Computed values

C2/c Nb2O5(100) on P3121 GaPO4(10-10)
functional: r2SCAN+rVV10 with HSE06 band edges
valence band step from the substrate to the film: 2.44 eV
conduction band step from the substrate to the film: -0.168 eV

GaBO$_{3}$(10$\bar{1}$4)/PbZrO$_{3}$(100) heterointerface
functional: r2SCAN+rVV10 with HSE06 band edges
valence band step from the substrate to the film: -3.02 eV
conduction band step from the substrate to the film: -0.249 eV

F-43m GaAs(100) on P-421m BaTe3(001)
functional: r2SCAN+rVV10 with HSE06 band edges
valence band step from the substrate to the film: 0.488 eV
conduction band step from the substrate to the film: 0.411 eV

cubic PbTiO$_{3}$(100)/SrWO$_{4}$(001) heterointerface
functional: r2SCAN+rVV10 with HSE06 band edges
valence band step from the substrate to the film: 2.69 eV
conduction band step from the substrate to the film: -0.552 eV

CaTiO$_{3}$(010)/SrMoO$_{4}$(001) heterointerface
functional: r2SCAN+rVV10 with HSE06 band edges
valence band step from the substrate to the film: 1.46 eV
conduction band step from the substrate to the film: 0.207 eV

ZnF$_{2}$(101)/NiWO$_{4}$(120) heterointerface, coincidence cell 2
functional: r2SCAN+rVV10 with HSE06 band edges
valence band step from the substrate to the film: -2.53 eV
conduction band step from the substrate to the film: -0.265 eV

K$_{2}$Te(110)/Bi$_{2}$TeO$_{5}$(100) heterointerface
functional: r2SCAN+rVV10 with HSE06 band edges
valence band step from the substrate to the film: 1.29 eV
conduction band step from the substrate to the film: 0.983 eV

BaCl$_{2}$(101)/PbCl$_{2}$(101) heterointerface, coincidence cell 3
functional: r2SCAN+rVV10 with HSE06 band edges
valence band step from the substrate to the film: -0.248 eV
conduction band step from the substrate to the film: 1.74 eV